formula, system, method, remark, result
"aqueous conversion of [Sn(C3H2O4)(OH)]⁻ (trigonal pyramidal, singlet, ligand bound by 2 carboxyl O) to [Sn(C3H2O4)(OH)(H2O)]⁻ (seesaw, singlet, ligand bound by 2 carboxyl O)", "balanced by liquid water; ligand, in any protonation state: malonate", ωB97M-V/SMD//B3LYP-D4 with 12 explicit outer waters and a learned potential's vibrations, not checked against measurements; unsure by about 10 kJ/mol, standard free energy change ΔG° at 25 °C 5.0 kJ mol⁻¹
amorphous indium zinc oxide with an atomic In:Zn ratio of 2:1, "O atom (bonded to 2 In and 1 Zn; 3.46 Å from the defect) at an O vacancy (charge +2; the missing O was bonded to 4 In; nearest metals In at 2.4 Å, In at 2.5 Å, In at 2.5 Å, In at 2.7 Å and Zn at 3.5 Å)", r2SCAN meta-GGA, "not checked against measurements; a learned potential made the glass; without the cell's charged background, about 0.2 eV higher per unit of positive charge; with the core hole its sign may differ", "initial-state ΔBE(O 1s) vs. the O mean in the defect-free film -0.26 eV; O 1s binding energy shift without final-state effects, relative to the same atom in the absence of the defect 0.03 eV"